DFT results

Compound; Space group; Case; Theory; Remark; Result
Mn3Na2O7; P-1, triclinic; -; Boltzmann equation in r2SCAN+U; without scattering by spins; "directionally averaged κL at room temperature (BTE, r2SCAN+U) 7.88 W m⁻¹ K⁻¹; r2SCAN+U direction-averaged lattice thermal conductivity κL for 50 nm grains at room temperature 4.0 W m⁻¹ K⁻¹"
Gd3CuO6; P-1; temperature: 300, grain: 50; Boltzmann equation in r2SCAN+U; without scattering by spins; "directionally averaged κL at room temperature (BTE, r2SCAN+U) 3.47 W m⁻¹ K⁻¹; lattice thermal conductivity along the least conductive direction at room temperature (BTE, r2SCAN+U) 3.00 W m⁻¹ K⁻¹; κL,max/κL,min at room temperature from the r²SCAN+U phonon BTE 1.29; r2SCAN+U direction-averaged lattice thermal conductivity κL for 50 nm grains at room temperature 2.4 W m⁻¹ K⁻¹"
Mn2Mg11O13; Immm, orthorhombic; -; Boltzmann equation in r2SCAN+U; without scattering by spins; directionally averaged κL at room temperature (BTE, r2SCAN+U) 18.66 W m⁻¹ K⁻¹
VSCl; C2/m, monoclinic; temperature: 300; Boltzmann equation in r2SCAN+U+rVV10; without scattering by spins; "directionally averaged κL at room temperature (BTE, r2SCAN+U) 11.74 W m⁻¹ K⁻¹; lattice thermal conductivity along the least conductive direction at room temperature (BTE, r2SCAN+U) 1.46 W m⁻¹ K⁻¹; κL,max/κL,min at room temperature from the r²SCAN+U phonon BTE 14.33"
NiK2O2; I4/mmm, tetragonal; temperature: 300, grain: 1; Boltzmann equation in r2SCAN+U; without scattering by spins; "directionally averaged κL at room temperature (BTE, r2SCAN+U) 3.78 W m⁻¹ K⁻¹; lattice thermal conductivity along the least conductive direction at room temperature (BTE, r2SCAN+U) 3.27 W m⁻¹ K⁻¹; κL,max/κL,min at room temperature from the r²SCAN+U phonon BTE 1.47; average lattice thermal conductivity at room temperature for a grain size of 1 nm (BTE, r2SCAN+U) 0.662 W m⁻¹ K⁻¹"
Nd2MnPdO6; P21/c; temperature: 300; Boltzmann equation in r2SCAN+U; without scattering by spins; "directionally averaged κL at room temperature (BTE, r2SCAN+U) 4.80 W m⁻¹ K⁻¹; lattice thermal conductivity along the least conductive direction at room temperature (BTE, r2SCAN+U) 4.54 W m⁻¹ K⁻¹; κL,max/κL,min at room temperature from the r²SCAN+U phonon BTE 1.13"
double perovskite Ba2NiMoO6; Fm-3m; temperature: 300; Boltzmann equation in r2SCAN+U; without scattering by spins; "directionally averaged κL at room temperature (BTE, r2SCAN+U) 6.57 W m⁻¹ K⁻¹; lattice thermal conductivity along the least conductive direction at room temperature (BTE, r2SCAN+U) 6.57 W m⁻¹ K⁻¹; κL,max/κL,min at room temperature from the r²SCAN+U phonon BTE 1.00"
Fe2MgCu3O8; C2/m, monoclinic; temperature: 300, grain: 20; Boltzmann equation in r2SCAN+U; without scattering by electrons or spins; "directionally averaged κL at room temperature (BTE, r2SCAN+U) 16.38 W m⁻¹ K⁻¹; lattice thermal conductivity along the least conductive direction at room temperature (BTE, r2SCAN+U) 13.59 W m⁻¹ K⁻¹; κL,max/κL,min at room temperature from the r²SCAN+U phonon BTE 1.32; r2SCAN+U direction-averaged lattice thermal conductivity κL for 20 nm grains at room temperature 5.17 W m⁻¹ K⁻¹"
Ti4Ni15O24; P-3m1, trigonal; temperature: 300, grain: 1; Boltzmann equation in r2SCAN+U; without scattering by spins; "directionally averaged κL at room temperature (BTE, r2SCAN+U) 15.44 W m⁻¹ K⁻¹; lattice thermal conductivity along the least conductive direction at room temperature (BTE, r2SCAN+U) 14.74 W m⁻¹ K⁻¹; κL,max/κL,min at room temperature from the r²SCAN+U phonon BTE 1.07; average lattice thermal conductivity at room temperature for a grain size of 1 nm (BTE, r2SCAN+U) 1.40 W m⁻¹ K⁻¹"
SnMnZnO4; P4_122, tetragonal; temperature: 300; Boltzmann equation in r2SCAN+U; without scattering by spins; "directionally averaged κL at room temperature (BTE, r2SCAN+U) 12.02 W m⁻¹ K⁻¹; smallest eigenvalue of the κ_lat tensor (r2SCAN+U, T = 300 K) 11.9 W m⁻¹ K⁻¹; κL,max/κL,min at room temperature from the r²SCAN+U phonon BTE 1.03"
MnMgLa2O6; P2_1/c, monoclinic; temperature: 300, grain: 50; Boltzmann equation in r2SCAN+U; without scattering by spins; "directionally averaged κL at room temperature (BTE, r2SCAN+U) 3.81 W m⁻¹ K⁻¹; lattice thermal conductivity along the least conductive direction at room temperature (BTE, r2SCAN+U) 2.92 W m⁻¹ K⁻¹; κL,max/κL,min at room temperature from the r²SCAN+U phonon BTE 1.49; r2SCAN+U direction-averaged lattice thermal conductivity κL for 50 nm grains at room temperature 2.6 W m⁻¹ K⁻¹"
VGa2O4; P4_122, tetragonal; temperature: 300; Boltzmann equation in r2SCAN+U; without scattering by spins; "directionally averaged κL at room temperature (BTE, r2SCAN+U) 26.69 W m⁻¹ K⁻¹; smallest eigenvalue of the κ_lat tensor (r2SCAN+U, T = 300 K) 26.5 W m⁻¹ K⁻¹; κL,max/κL,min at room temperature from the r²SCAN+U phonon BTE 1.03"